First-principles data

* CH<sub>3</sub>CH<sub>2</sub>I* → C<sub>2</sub>H<sub>5</sub>* + I* on acac-precovered Ir(111) (3.1 acac/nm²), 1.61 nm² cell, acac: acetylacetonate: harmonic transition-state theory on optB88-vdW//rev-vdW-DF2 (remark: the same calculation in rev-vdW-DF2 missed its lab check on clean surfaces' barriers; the layer has a lower arrangement that the search missed; the layer rearranges into a higher form than its reference, and a lower one may exist; the search may have missed a lower arrangement of the layer; further bonds break past the saddle) log10(k<sub>1</sub>/s⁻¹), forward step, T = 200 °C 0.2, log10(k<sub>1</sub>/s⁻¹), forward step, T = 300 °C 2.2, log10(k<sub>1</sub>/s⁻¹), forward step, T = 400 °C 3.6, log10 of the reactive uptake coefficient at 300 °C, excluding site blocking by the layer -10.2
* elementary step cyclo[CH(O)CHCH<sub>2</sub>CH<sub>2</sub>CHCH]* → 1,3-CHD* + O* over Rh(100), chd: 1,3-cyclohexadiene: optB88-vdW//rev-vdW-DF2 (remark: the same calculation in rev-vdW-DF2 missed its lab check) activation energy (E<sub>a</sub>) relative to the adsorbed reactant state 0.84 eV
* vitreous La<sub>2</sub>Hf<sub>2</sub>O<sub>7</sub>, reaction Hf-O + HF → Hf-F + H-O of one molecule with one Hf-O bond, at one typical bond: PBE0-D3(BJ) on r2SCAN+rVV10 geometries (remark: the same calculation in r2SCAN+rVV10 missed its lab check on reaction energies; a learned potential made the glass; the search is unsure in glasses with a metal; the attacked bond doesn't fully break) product-state energy with the free molecule plus empty glass as the zero of energy (negative = more stable) -0.05 eV
* oxidation of the Si-Si bond of Si(OH)F-Si by H<sub>2</sub>O<sub>2</sub> with HF in water, on an edge of a ten-atom silicon cage capped with H as on a (100) face (cluster model), 3 further explicit waters, etchant at 1 mol/L, its parts already together, multistep oxidation: ωB97M-V/SMD//B3LYP-D4 (remark: this method missed its lab check) Gibbs energy of activation at 25 °C taken as the largest increase from the reactants or any preceding minimum 63.3 kJ mol⁻¹, log10 of the per-bond transition state theory rate in s⁻¹ at 25 °C with 1 M preformed etchant complex 1.7
* Co(0001) (clean surface), ordered monolayer of the alkyne C20H38 (R-C≡CH → RCC* + ½ H2, R = octadecyl), 4.76 molecules per nm², 1 per cell: BEEF-vdW on rev-vdW-DF2 geometries (remark: not checked against measurements; uncertain by about 0.2 μB) spin moment of the ferromagnetic slab after coating minus that before -1.2 μB per molecule
* RhSi in #198, free-standing [111] NW (diameter 1.3 nm), 84 atoms per repeat, as Rh42Si42: RPBE on rescaled r2SCAN geometries (remark: not checked against measurements; partly reconstructed from the ideal cut) energy per atom relative to the bulk crystal at 0 K 0.418 eV atom⁻¹, surface excess energy based on nominal area at 0 K 1.66 J/m²
* 4H-SiC, P<sub>Si</sub>–Cl<sub>C</sub> complex, 4H polytype, charge +1, spin 1/2, on the hexagonal site of C and the hexagonal site of Si, about Cs symmetry, nucleus: Cl with 3 Si at 2.20 to 2.46 Å, part of the defect, 2.46 Å from the atom with the most spin: r2SCAN on HSE06 geometries ³⁵Cl quadrupole coupling constant 22.0 MHz, atomic spin population (Voronoi partitioning) 0.021 electrons
* gas-phase silylation MoCp2Cl2 + SiH4 → Mo(SiH3)CpCl2 + CpH: PW6B95-D3(BJ)//ωB97X-D3(BJ) (remark: not checked against measurements) transition-state enthalpy relative to the separated reactants at 298 K for the triplet pathway 194.7 kJ mol⁻¹
* indium zinc oxide (amorphous, 1 In per 3 Zn), O atom (bonded to 1 In and 3 Zn; 2.87 Å from the defect) at interstitial H (charge -1; as H on metal; nearest metals Zn at 1.6 Å, Zn at 1.9 Å, In at 2.2 Å, Zn at 3.0 Å and Zn at 3.1 Å): LAK on r2SCAN geometries (remark: such values missed their lab check; a learned potential made the glass; usually not the lowest form at this charge) oxygen-17 quadrupolar coupling C_Q 0.99 MHz
* amorphous multicomponent oxide with In, Ga and Zn cations in a mole ratio of 1:1:2, O atom (bonded to 2 Ga and 1 Zn at 1.89 to 1.93 Å), defect-free, quenched sample 8: r2SCAN with semicore states (remark: such values missed their lab check; a learned potential made the glass) oxygen-17 quadrupolar coupling C_Q 3.41 MHz
* O-substituted AlN (P63mc, N-site dopant fraction 2.78%, dopant concentration 1.3×10²¹ cm⁻³), periodic array of neutral dopants, at the undoped r2SCAN lattice: r2SCAN (remark: not checked against measurements; rough, as the carriers share unlike valleys) mean linear eigenstrain of the cell 0.184 %, Δc/c upon cell relaxation 0.286 %, linear strain transverse to c on releasing the cell constraint 0.132 %, (Δa/a)/N<sub>dopant</sub> 1.38 Å^3, calculated lattice-strain component of ΔE<sub>g</sub> upon doping -0.042 eV
* gaseous InMe3(NCMe), name: (acetonitrile)trimethylindium: binary-encounter-Bethe (BEB) theory on G0W0 levels//ωB97X-D3(BJ) (remark: not checked against measurements) total electron-impact ionization cross section Q<sub>ion</sub>(70 eV) 21.9 Å², total electron-impact ionization cross section Q<sub>ion</sub>(100 eV) 21.3 Å², total electron-impact ionization cross section Q<sub>ion</sub>(200 eV) 17.0 Å², total electron-impact ionization cross section Q<sub>ion</sub>(500 eV) 10.1 Å², total electron-impact ionization cross section Q<sub>ion</sub>(1000 eV) 6.14 Å²
* polar orthorhombic (Pca21) ZrO<sub>2</sub> with Ce on 6.25% of the cation sites, (001) film at +2% biaxial strain, one quasi-random Zr30Ce2O64 cell: r2SCAN+rVV10 average bond length of Ce 2.282 Å
* GaMe3 adsorbed on GaN(10-10), with one OH on each top Ga and one H on each top N, coverage 1.01 per nm², intact: r2SCAN+rVV10 deformation energy of the substrate 0.22 eV, adsorbate distortion energy 0.22 eV, interaction energy of the deformed adsorbate and surface -1.49 eV, nonlocal dispersion contribution to the adsorption energy -0.37 eV
* indium zinc oxide (amorphous, 5 In per 1 Zn), O atom (bonded to 3 In and 1 Zn; 2.65 Å from the defect) at an O vacancy holding two H (charge +2; as one H on metal and a hydroxyl; the missing O was bonded to 2 In and 1 Zn; nearest metals Zn at 1.9 Å, In at 2.3 Å, In at 2.5 Å, Zn at 2.7 Å and In at 3.4 Å): r2SCAN (remark: not checked against measurements; a learned potential made the glass; without the cell's charged background, about 0.2 eV higher per unit of positive charge; with the core hole its sign may differ) initial-state chemical shift of the O 1s binding energy from its mean in the defect-free film 0.09 eV, O 1s binding energy shift without final-state effects, relative to the same atom in the absence of the defect 0.06 eV
* surface reaction Ru(CH₃C(CH₂)CH₃)Cl₃(ads) → RuCl₃(ads) + CH₃C(CH₂)CH₃(ads) on RuAl(110) with mixed Al/Ru termination: r2SCAN+rVV10//rev-vdW-DF2 (remark: this method puts whole depositions too far uphill; the slab's lower magnetic state isn't used) Δ<sub>r</sub>E for separately adsorbed species 0.15 eV
* N vacancy with added F near the Si<sub>3</sub>N<sub>4</sub>/Si(001) interface, 2.1 Å into the amorphous Si3N4 from interface 1: r2SCAN (remark: one site in one model; includes a wider rearrangement of the stack; the defect moves or rebonds away from this site; not checked against measurements) energy gain on capture of a free F atom (positive if bound) without change of the charge state 0 7.81 eV, binding energy referenced to a single F atom in vacuum (Fermi level midway between the Si VBM and CBM, positive for exothermic binding) 7.81 eV, BE relative to gas-phase atomic F (E<sub>C</sub> − E<sub>F</sub> = 0 in Si, positive = favorable binding) 7.81 eV
* zinc-blende InSb, Au<sub>In</sub>: r2SCAN+rVV10 Bader charge of the Au atom in charge state -1 -0.57 e, Bader charge of the Au atom in charge state -2 -0.59 e
* indium gallium oxide (amorphous, 1 In per 2 Ga), Ga atom (bonded to 5 O; 3.33 Å from the defect) (the lower in shift of 2 such) at interstitial H (charge +1; as a hydroxyl; nearest metals Ga at 2.3 Å, Ga at 2.5 Å, Ga at 2.6 Å, In at 2.8 Å and In at 2.9 Å): r2SCAN (remark: not checked against measurements; a learned potential made the glass; without the cell's charged background, about 0.2 eV higher per unit of positive charge; with the core hole its sign may differ) initial-state chemical shift of the Ga 1s binding energy from its mean in the defect-free film -0.23 eV, Ga 1s binding energy shift without final-state effects, relative to the same atom in the absence of the defect 0.03 eV
* the aqueous cleavage of the Si-O bond of Si(CH3)(OH)2-OSiH3 (a cluster model of a low-k organosilicate) by water (helped by F⁻), 3 further explicit waters, etchant at 1 mol/L, associative path: LC-ωPBE-D3(BJ)/SMD//B3LYP-D4 (remark: this method missed its lab check; no saddle was found, so a constrained structure stands in for it; in ωB97M-V/SMD it lies below a neighboring minimum, so is no barrier from that side) ΔG‡(TS1) vs. separated reactants (Si–O formation + H transfer, 25 °C) 79.3 kJ mol⁻¹
* amorphous-phase In<sub>2</sub>O<sub>3</sub>, In atom (bonded to 6 O at 2.15 to 2.38 Å) (the lower in coupling of 2 such), defect-free, quenched sample 5: LAK on r2SCAN geometries (remark: such values missed their lab check, which had only other elements; a learned potential made the glass) ¹¹⁵In NMR quadrupolar coupling parameter C_Q -171 MHz
* Cr at the Mo/TaN coincidence phase boundary, (110) plane of Mo against the Ta-terminated (0001) plane of WC-type TaN, one solute atom per 1.05 nm², matched at 15:14 surface cells, rotated by 0.4°, TaN strained by 1.4% and -0.7%: PBEsol (remark: the same calculation in r2SCAN missed its lab check; an idealized interface, with no sites tried inside the TaN) change in ideal work of separation per segregant atom, Rice-Wang thermodynamic model, segregant on the Mo fracture surface (negative if embrittling) 0.17 eV
* aqueous cleavage of the Si-N bond of SiCl(OH)2-NHSiH3 (a cluster model of nitride with leftover Cl) by HF with HCl, 3 further explicit waters, etchant at 1 mol/L, its parts already together, associative path: r2SCAN-D4/SMD//B3LYP-D4 (remark: this method missed its lab check; ωB97M-V's Si-N barriers are far below those from measured etch rates) Gibbs energy of activation at 25 °C taken as the largest increase from the reactants or any preceding minimum 41.7 kJ mol⁻¹, log10 of the per-bond transition state theory rate in s⁻¹ at 25 °C with 1 M preformed etchant complex 5.5
* gallium zinc oxide (amorphous, 1 Ga per 5 Zn), O atom (bonded to 4 Zn at 1.94 to 2.05 Å), defect-free, quenched sample 5: LAK on r2SCAN geometries (remark: such values missed their lab check; a learned potential made the glass) oxygen-17 quadrupolar coupling C_Q -2.47 MHz
* TaN in P-6m2, I migration by the interstitial mechanism, at rest I takes a site of N and pushes that atom out, in the fastest direction, within the (001) plane: r2SCAN+rVV10 + harmonic transition-state theory on rescaled r2SCAN geometries and vibrations (remark: not checked against measurements; the small cell strains the interstitial, raising its energy; the small cell strains the saddle, raising its energy; one saddle of the network is mostly a move of host atoms, with an assumed prefactor; a lower path may have been missed; most of the impurity would be trapped at vacancies, so a measured diffusivity would be lower) log₁₀[D(100 °C)/(m² s⁻¹)] -86.5, log₁₀[D(400 °C)/(m² s⁻¹)] -51.0, log₁₀[D(800 °C)/(m² s⁻¹)] -34.5, diffusion activation energy Q (from the slope of the Arrhenius plot at 400 °C) 5.90 eV, base-10 logarithm of the Arrhenius prefactor for diffusion in m²/s at 400 °C -6.8
* decomposition of adsorbed Si(CH<sub>3</sub>)<sub>3</sub>(OC(CH<sub>3</sub>)(CHC(CH<sub>3</sub>)(O))) to adsorbed acetylacetonate and adsorbed Si(CH<sub>3</sub>)<sub>3</sub> on Ni(111), acac: acetylacetonate: harmonic transition-state theory on rev-vdW-DF2 (remark: this method missed its lab check on barriers) log10(k<sub>1</sub>/s⁻¹), forward step, T = 200 °C 0.5, log10(k<sub>1</sub>/s⁻¹), forward step, T = 300 °C 2.6, log10(k<sub>1</sub>/s⁻¹), forward step, T = 400 °C 4.0, log10 of the reverse rate constant in s⁻¹ at 300 °C, per site at unit coverages 3.4, log₁₀ of the surface reaction probability per collision from the gas phase at 300 °C -1.4
* C in #227, Sn<sub>C</sub>–O<sub>C</sub> complex, charge +2: r2SCAN (remark: such values missed their lab check; one k-point can split like atoms by about 0.3 eV) C 1s core-electron binding energy shift ΔCEBE referenced to defect-free bulk (initial-state model, mean of 3 atoms at a distance of 2.0 Å from the defect centre) 3.93 eV, C 1s core-electron binding energy shift ΔCEBE referenced to defect-free bulk (initial-state model, mean of 3 atoms at a distance of 2.4 Å from the defect centre) 0.42 eV, C 1s core-electron binding energy shift ΔCEBE referenced to defect-free bulk (initial-state model, mean of 6 atoms at a distance of 2.6 Å from the defect centre) 2.02 eV, C 1s core-electron binding energy shift ΔCEBE referenced to defect-free bulk (initial-state model, mean of 3 atoms at a distance of 3.1 Å from the defect centre) 1.76 eV, initial-state C 1s core-level shift ΔE<sub>B</sub> with respect to the perfect crystal for the atom at 3.4 Å from the defect centre 1.43 eV
* NbSi<sub>2</sub> in #180, C40 structure, in tension along [10-10], other stresses relaxed: r2SCAN lateral strain in the [-12-10] direction at 1% elongation -0.1 %, lateral strain in the [-12-10] direction at 2.5% elongation -0.4 %, lateral strain in the [-12-10] direction at 5% elongation -0.7 %, lateral strain in the [-12-10] direction at 7.5% elongation -1.1 %, lateral strain in the [-12-10] direction at 10% elongation -1.5 %, lateral strain in the [-12-10] direction at 12.5% elongation -1.9 %
* a 4-atom Mg cluster on bare Ge(100), with buckled dimers (p(2×2)), lowest heaped or upright form: r2SCAN+rVV10 (remark: may include a change of the surface itself; an atom lies within the surface) minimum Mg-Mg interatomic distance in the cluster 2.88 Å, shortest distance to a surface Ge atom 2.55 Å, net spin magnetisation of the cluster by Hirshfeld partitioning 0.0 μB, E<sub>adh</sub>, frozen free-cluster reference (positive = bound) 6.14 eV
* monoclinic ZrO<sub>2</sub>, O<sub>i</sub>–Ti<sub>Zr</sub> complex, charge -2, atom: O with 3 Zr at 2.07 to 2.20 Å and 5 O at 2.38 to 2.63 Å, part of the defect: PBEsol ΔSCF on r2SCAN geometries (remark: such values missed their lab check) O 1s BE shift referenced to the mean over O sites in the pristine host -1.23 eV
* HfO<sub>2</sub> in #29, Zr<sub>Hf</sub>–N<sub>O</sub> complex, charge 0, spin 1/2, on the O site with 3 Hf at a mean 2.10 Å, about C1 symmetry, nucleus: Zr with 6 O at 2.04 to 2.24 Å and 1 N at 2.19 Å, part of the defect, 2.19 Å from the atom with the most spin: PBEsol on HSE06 geometries (remark: the electron may be partly the host's own) atomic spin population (Voronoi partitioning) -0.005 electrons
* 2-atom Nb cluster on the bare MgO(100) surface, lowest heaped or upright form: r2SCAN+rVV10 (remark: the heaped form may be barely stable, or a saddle) minimum Nb-Nb interatomic distance in the cluster 2.04 Å, shortest distance to a surface O atom 2.21 Å, net atomic charge summed over the cluster, Bader method -0.05 e, net spin magnetisation of the cluster by Hirshfeld partitioning 2.2 μB, E<sub>adh</sub>, frozen free-cluster reference (positive = bound) 1.22 eV